DFT results

formula & symmetry & system & functional & E$_{strain}$ [meV per atom] & mean biaxial stress (tension positive) [GPa] \\
\hline
ordered HfS$_{1.5}$Se$_{0.5}$ & P3m1, #156 & -3% biaxial strain in the (0001) plane & PBE+D3(BJ) & 23.06 & -5.421 \\